crystal & system & functional & remark & energy above the polar orthorhombic phase (Pca2_1) [meV per formula unit] \\
\hline
monoclinic (P21/c) HfO2 with Al on 6.25% of the cation sites and F on 3.12% of the anion sites & stress-free, one quasi-random Hf30Al2O62F2 cell & HSE06 on r²SCAN+rVV10 geometries & not checked against measurements & -69.0 \\
scandium and niobium co-doped ZrO$_{2}$, antipolar orthorhombic phase (Pbca), at 12.5% and 12.5% of cation sites, respectively & no applied stress, one SQS realization with cell contents Zr$_{24}$Sc$_{4}$Nb$_{4}$O$_{64}$ & PBEsol & not checked against measurements & -10.6 \\
Ge:ZrO$_{2}$, tetragonal P42/nmc, 6.25% cation-site substitution with 1.56% O-site vacancies that are not charge-compensated & no applied stress, one SQS realization with cell contents Zr$_{30}$Ge$_{2}$O$_{63}$ & LDA & the same calculation in r2SCAN+rVV10 missed its lab check & -29.6 \\
monoclinic (P21/c) Hf0.5Zr0.5O2 with Sc on 6.25% of the cation sites and F on 3.12% of the anion sites & stress-free, one quasi-random Hf15Zr15Sc2O62F2 cell & LDA & not checked against measurements & -42.4 \\
antipolar orthorhombic (Pbca) HfO2 with Al on 12.5% of the cation sites, Ge on 6.25% of the cation sites and compensating vacancies on 3.12% of the O sites & stress-free, one quasi-random Hf26Al4Ge2O62 cell & LDA & not checked against measurements; the polar phase is strongly distorted & -0.2 \\
HfO$_{2}$:La (6.25 cat%) in the monoclinic P21/c phase with compensating V_O on 1.56% of sites & no applied stress, one SQS realization with cell contents Hf$_{30}$La$_{2}$O$_{63}$ & LDA & not checked against measurements & -21.3 \\
nonpolar Pbcn phase of HfO$_{2}$ with 6.25% cation-site Ta and 3.12% anion-site N substitution & no applied stress, one SQS realization with cell contents Hf$_{30}$Ta$_{2}$O$_{62}$N$_{2}$ & r²SCAN+rVV10 & not checked against measurements & 53.9 \\
ZrO$_{2}$:Y,Mo (12.5 and 6.25 cat%, respectively) in the monoclinic P21/c phase & no applied stress, one SQS realization with cell contents Zr$_{26}$Y$_{4}$Mo$_{2}$O$_{64}$ & LDA & not checked against measurements & -31.2 \\
cation–anion co-doped tetragonal Hf$_{0.5}$Zr$_{0.5}$O$_{2}$ (P42/nmc) with Ga on 6.25% of cation sites and F on 3.12% of anion sites & no applied stress, one SQS realization with cell contents Hf$_{15}$Zr$_{15}$Ga$_{2}$O$_{62}$F$_{2}$ & PBEsol & the same calculation in r2SCAN+rVV10 missed its lab check & 29.0 \\
monoclinic (P21/c) ZrO2 with B on 6.25% of the cation sites and compensating vacancies on 1.56% of the O sites & stress-free, one quasi-random Zr30B2O63 cell & r²SCAN+rVV10 & not checked against measurements & -44.9 \\
monoclinic (P21/c) Hf0.5Zr0.5O2 with Al on 3.12% of the cation sites, Ga on 3.12% of the cation sites and compensating vacancies on 1.56% of the O sites & stress-free, one quasi-random Hf15Zr15AlGaO63 cell & r²SCAN+rVV10 & not checked against measurements & -36.7 \\
antipolar orthorhombic (Pbca) HfO2 with V on 12.5% of the cation sites and compensating vacancies on 3.12% of the cation sites & stress-free, one quasi-random Hf27V4O64 cell & PBEsol & not checked against measurements & 30.7 \\
monoclinic (P21/c) Hf0.5Zr0.5O2 with Gd on 6.25% of the cation sites, Ga on 6.25% of the cation sites and compensating vacancies on 3.12% of the O sites & stress-free, one quasi-random Hf14Zr14Gd2Ga2O62 cell & r2SCAN & not checked against measurements & -36.2 \\
non-polar orthorhombic (Pbcn) HfO2 with Sc on 6.25% of the cation sites, compensating vacancies on 1.56% of the O sites and uncompensated vacancies on 1.56% of the O sites & no applied stress, one SQS realization with cell contents Hf$_{30}$Sc$_{2}$O$_{62}$ & r²SCAN+rVV10 & not checked against measurements & 90.6 \\
Mg-doped tetragonal (P42/nmc) Hf$_{0.5}$Zr$_{0.5}$O$_{2}$ with Mg on 6.25% of cation sites and compensating vacancies on 3.12% of O sites & no applied stress, one SQS realization with cell contents Hf$_{15}$Zr$_{15}$Mg$_{2}$O$_{62}$ & LDA & the same calculation in r2SCAN+rVV10 missed its lab check & -9.2 \\
antipolar o-Hf$_{0.5}$Zr$_{0.5}$O$_{2}$ (Pbca) with 18.8% Fe cation substitution compensated by 4.69% vacancies on the O sublattice & no applied stress, one SQS realization with cell contents Hf$_{13}$Zr$_{13}$Fe$_{6}$O$_{61}$ & PBEsol & not checked against measurements & -8.7 \\
Hf$_{0.5}$Zr$_{0.5}$O$_{2}$ in the monoclinic P21/c phase with cation-site fractions of 6.25% La and 3.12% Ti and a compensating O-site vacancy fraction of 1.56% & no applied stress, one SQS realization with cell contents Zr$_{15}$Hf$_{14}$La$_{2}$TiO$_{63}$ & r²SCAN+rVV10 & not checked against measurements & -15.7 \\
antipolar orthorhombic (Pbca) ZrO2 with Ge on 3.12% of the cation sites and uncompensated vacancies on 1.56% of the O sites & stress-free, one quasi-random Zr31GeO63 cell & r2SCAN & not checked against measurements & -3.2 \\
orthorhombic HfO$_{2}$ (Pbcn, nonpolar) with cation substitution levels of 6.25% Al and 3.12% Ce and a compensating O-site vacancy fraction of 1.56% & no applied stress, one SQS realization with cell contents Hf$_{29}$Al$_{2}$CeO$_{63}$ & r²SCAN+rVV10 & not checked against measurements & 55.7 \\
ZrO$_{2}$:Sr (3.12 cat%) in the monoclinic P21/c phase with compensating V_O on 1.56% of sites & no applied stress, one SQS realization with cell contents Zr$_{31}$SrO$_{63}$ & r2SCAN & not checked against measurements & -38.0 \\
cation–anion co-doped tetragonal ZrO$_{2}$ (P42/nmc) with Al on 6.25% of cation sites and F on 3.12% of anion sites & no applied stress, one SQS realization with cell contents Zr$_{30}$Al$_{2}$O$_{62}$F$_{2}$ & LDA & the same calculation in r2SCAN+rVV10 missed its lab check & -9.5 \\
yttrium and tantalum co-doped ZrO$_{2}$, antipolar orthorhombic phase (Pbca), at 6.25% and 6.25% of cation sites, respectively & no applied stress, one SQS realization with cell contents Zr$_{28}$Y$_{2}$Ta$_{2}$O$_{64}$ & r²SCAN+rVV10 & not checked against measurements & -14.2 \\
antipolar o-Hf$_{0.5}$Zr$_{0.5}$O$_{2}$ (Pbca) with 18.8% Er cation substitution compensated by 4.69% vacancies on the O sublattice & no applied stress, one SQS realization with cell contents Hf$_{13}$Zr$_{13}$Er$_{6}$O$_{61}$ & r²SCAN+rVV10 & not checked against measurements; the polar phase is strongly distorted; a more distorted form of the stress-free polar phase is lower; the antipolar phase is strongly distorted; a more distorted form of the stress-free antipolar phase is lower & -20.6 \\
undoped tetragonal HfO$_{2}$ (P42/nmc) with charge-uncompensated vacancies on 4.69% of O sites & Hf$_{32}$O$_{61}$ supercell, zero stress & r²SCAN+rVV10 & this method missed its lab check & 68.2 \\
tetragonal P42/nmc HfO$_{2}$ with Ti substituting 3.12% of the cations & no applied stress, one SQS realization with cell contents Hf$_{31}$TiO$_{64}$ & PBEsol & the same calculation in r2SCAN+rVV10 missed its lab check & 67.8 \\
HfO$_{2}$:La,Ta (12.5 and 12.5 cat%, respectively) in the monoclinic P21/c phase & no applied stress, one SQS realization with cell contents Hf$_{24}$La$_{4}$Ta$_{4}$O$_{64}$ & HSE06 on r²SCAN+rVV10 geometries & not checked against measurements; the polar phase is strongly distorted & -8.3 \\
ZrO$_{2}$:Cd (3.12 cat%) in the monoclinic P21/c phase with compensating V_O on 1.56% of sites & no applied stress, one SQS realization with cell contents Zr$_{31}$CdO$_{63}$ & PBEsol & not checked against measurements & -50.5 \\
Hf$_{0.5}$Zr$_{0.5}$O$_{2}$:Ga,Ta (6.25 and 6.25 cat%, respectively) in the monoclinic P21/c phase & no applied stress, one SQS realization with cell contents Hf$_{14}$Zr$_{14}$Ga$_{2}$Ta$_{2}$O$_{64}$ & LDA & not checked against measurements & -41.0 \\
Al-Ta co-doped Pbcn HfO$_{2}$ (12.5 cat.% Al, 12.5 cat.% Ta) & no applied stress, one SQS realization with cell contents Hf$_{24}$Al$_{4}$Ta$_{4}$O$_{64}$ & r²SCAN+rVV10 & not checked against measurements & -11.9 \\
Hf$_{0.5}$Zr$_{0.5}$O$_{2}$:Y,Ce (antipolar Pbca, Y = 6.25% of cations, Ce = 3.12% of cations, compensating V_O = 1.56% of O sites) & no applied stress, one SQS realization with cell contents Zr$_{15}$Hf$_{14}$Y$_{2}$CeO$_{63}$ & r2SCAN & not checked against measurements & -5.4 \\
HfO$_{2}$, tetragonal, S.G. P42/nmc, cation sites 12.5% In and 12.5% Nb & no applied stress, one SQS realization with cell contents Hf$_{24}$In$_{4}$Nb$_{4}$O$_{64}$ & r²SCAN+rVV10 & this method missed its lab check; the tetragonal cell is distorted, and is tetragonal only on average & 51.5 \\
antipolar o-ZrO$_{2}$ (Pbca) with 6.25% Er cation substitution compensated by 1.56% vacancies on the O sublattice & no applied stress, one SQS realization with cell contents Zr$_{30}$Er$_{2}$O$_{63}$ & HSE06 on r²SCAN+rVV10 geometries & not checked against measurements & -3.0 \\